Computed values

compound	symmetry	method	result	measured
Ca2PtZn4Ge3	P-4m2	DFT (r2SCAN)	resistivity times mean free path along worst axis 47.8 ×10⁻¹⁶ Ω m²	-
CsCeFeSe3	Cmcm	r2SCAN+rVV10	mean Bader basin volume (Cs) 38.4 Å³; mean Bader basin volume (Ce) 20.3 Å³; mean Bader basin volume (Fe) 14.6 Å³; mean Bader basin volume (Se) 37.6 Å³	-
TiIr	P4/mmm	DFT (r2SCAN)	interband ε2 (0.5 eV) 5.2; interband ε2 (0.75 eV) 6.3; interband ε2 (1 eV) 6.5; interband ε2 (1.25 eV) 13; interband ε2 (1.5 eV) 19; interband ε2 (2 eV) 26	-
Ca6ZrS8	Fm-3m	DFT (r2SCAN)	bulk over shear modulus 1.46; longitudinal sound speed 6.23 km/s; transverse sound speed 3.72 km/s; mean sound speed 4.12 km/s; Debye temperature 425 K; minimum lattice thermal conductivity 0.91 W/(m K)	-
CeTh2N4	Pbam	r2SCAN shifted to the HSE06 gap	refractive index at 589 nm (along a) 3.21; refractive index at 589 nm (along b) 3.09; refractive index at 589 nm (along c) 3.10	-
Cs4AuSF	I4mm	hybrid DFT (HSE06)	calculated least direct gap 2.54 eV; calculated band gap with spin-orbit coupling 2.36 eV; calculated least direct gap with spin-orbit coupling 2.47 eV	-
Rb5As2Br2	Cmce	r2SCAN+rVV10 shifted to the HSE06 gap	refractive index at 589 nm (along a) 2.09; refractive index at 589 nm (along b) 2.27; refractive index at 589 nm (along c) 2.27	-
Ba3In2Sb4	Pnnm	r2SCAN+rVV10	energy above hull 11 meV/atom; cohesive energy 3.51 eV/atom; density 5.52 g/cm³; formation energy with spin-orbit coupling -0.937 eV/atom	-
Sr3NiScO6	C2/c	r2SCAN+U shifted to the HSE06 gap	calculated onset above band gap 0.14 eV; onset of direct absorption at 10 per μm 3.41 eV; direct absorption at 589 nm 0.00 per μm; efficiency of an ideal solar cell 0.5 μm thick by direct absorption 9.3 %	-
MgGe4V2O12	P1	r2SCAN+U shifted to the HSE06 gap	refractive index at long wavelengths 1.82; electronic permittivity 3.31; refractive index at 589 nm 1.85; birefringence at long wavelengths 0.039; birefringence at 589 nm 0.045; Abbe number 36	-
MnRh4Ge2	R-3m	DFT (r2SCAN)	bulk modulus 199 GPa	-
ZnMnF4	Cc	r2SCAN+U	hole mass (at 24° from [101]) 2.5 m_e; hole mass (along b) 12 m_e	-
Pt3Ag5	R-3m	DFT (r2SCAN)	volume 16.3 Å³ per atom	-
K2Pt(NO2)4Br2	P2_1/c	DFT (r2SCAN)	elastic constant (C46) 0.4 GPa	-
NaCdIn2	Cmcm	DFT (r2SCAN)	states at the Fermi level per eV per atom of its element (Cd 4d) 0.008; states at the Fermi level per eV per atom of its element (In 5s) 0.068; states at the Fermi level per eV per atom of its element (In 5p) 0.32	-
Na3HgAs	P2_1/m	r2SCAN+rVV10	nearest neighbours (Na–As) 2.95 Å; nearest neighbours (Na–Hg) 2.98 Å	-
cubic K2NiFe(CN)6	-	DFT (r2SCAN)	density 2.21 g/cm³	-
La2CuPtO6	C2/m	r2SCAN+U	mean Bader basin volume (La) 17.9 Å³; mean Bader basin volume (Cu) 8.7 Å³; mean Bader basin volume (Pt) 12.3 Å³; mean Bader basin volume (O) 11.6 Å³	-
Na3CuSnSe4	P2_1/c	r2SCAN+rVV10	shear modulus 12.6 GPa; Young's modulus 33.1 GPa; Poisson ratio 0.31; density 4.24 g/cm³; hydrostatic bulk modulus 28.2 GPa; universal anisotropy index 0.44	Na3CuSnSe4 (phase not stated): density = 4.148 g/cm³ (single crystal, calculated from X-ray cell)
C7H14N2O4	P-1	r2SCAN+rVV10	mean Bader charge (C) 0.59 e; mean Bader charge (H) 0.26 e; mean Bader charge (O) -1.28 e; mean Bader charge (N) -1.34 e	-
Fr2ZnTiS4	Fddd	r2SCAN+rVV10	electrons per atom (filled shells, Zn 3d) 10; band centre from the valence band top (filled shells, Zn 3d) -5.82 eV; electrons per atom (filled shells, Ti 3d) 2.7; electrons per atom (filled shells, S 3p) 4.9; band centre from the valence band top (filled shells, S 3p) -1.41 eV	-
Sc4SiN3	P63/mmc	DFT (r2SCAN)	bulk modulus 165 GPa	-
C10H16Ag2Br4N4	P21/c	r2SCAN+rVV10	electrons per atom (filled shells, H 1s) 0.7; band centre from the valence band top (filled shells, H 1s) -6.94 eV; electrons per atom (filled shells, Br 4p) 5.6; band centre from the valence band top (filled shells, Br 4p) -1.96 eV	-
HgZn(SeCN)4	I-4	r2SCAN with spin–orbit coupling	valence spin splitting 6 meV; valence spin splitting coefficient α 0.07 eV Å; conduction spin splitting 0.00 meV	-
Pd4SnSi	Pnma	DFT (r2SCAN)	mean Bader charge (Pd) -0.38 e; mean Bader charge (Sn) 0.69 e; mean Bader charge (Si) 0.84 e	-
TbMn2Ge2	I4/mmm	DFT (r2SCAN)	states at the Fermi level per eV per atom of its element (Tb 5d) 0.65; states at the Fermi level per eV per atom of its element (Mn 3d) 0.58; states at the Fermi level per eV per atom of its element (Ge 4s) 0.029; states at the Fermi level per eV per atom of its element (Ge 4p) 0.18	-
LiErSe2	R-3m	DFT (r2SCAN)	bulk over shear modulus 1.60; longitudinal sound speed 3.71 km/s; transverse sound speed 2.17 km/s; mean sound speed 2.40 km/s; Debye temperature 253 K; minimum lattice thermal conductivity 0.56 W/(m K)	-
PdAu2Bi2	C2/m	DFT (r2SCAN)	width of hyperbolic range 0.00 eV; mean interband ε2 from 800 to 2500 nm 62	-
Ra2PbThO6	R-3	DFT (r2SCAN)	volume 17.6 Å³ per atom	-
BiSe2	C2/m	r2SCAN+rVV10	mean electron effective mass 0.25 electron masses	-
FrAuH3	I4/mmm	DFT (r2SCAN)	formation energy -0.23 eV per atom	-
Ca3Al3NbSi2O14	P321	DFT (r2SCAN)	volume 11.9 Å³ per atom	-